{"compound": "orthorhombic Eu2SiO4", "space_group": "Ama2", "method": "r2SCAN", "magnetic moment per atom [μ_B/atom]": 2.0, "experiment": "Eu2SiO4 (orthorhombic, Pnma): saturation moment per atom 1.71 μB (powder, 0 K)"}
{"compound": "tetragonal Rh4CdSbAs2", "space_group": "P4/mmm", "method": "PBE", "magnetic moment per atom [μ_B/atom]": 0.0}
{"compound": "monoclinic BaBO2Cl", "space_group": "P21", "method": "r2SCAN+rVV10", "magnetic moment per atom [μ_B/atom]": 0.0}
{"compound": "monoclinic Y2Co15Ni2", "space_group": "C2/m", "method": "r2SCAN", "magnetic moment per atom [μ_B/atom]": 1.4}
{"compound": "monoclinic Na7LiO4", "space_group": "Pm", "method": "r2SCAN", "magnetic moment per atom [μ_B/atom]": 0.0}
{"compound": "monoclinic Ni2Al2Si", "space_group": "P2/m", "method": "r2SCAN", "magnetic moment per atom [μ_B/atom]": 0.0}
{"compound": "1H-CaAlSi", "space_group": "P-6m2", "method": "r2SCAN+rVV10", "magnetic moment per atom [μ_B/atom]": 0.0}
{"compound": "Se2Br2", "space_group": "Aea2", "method": "r2SCAN+rVV10", "magnetic moment per atom [μ_B/atom]": 0.0}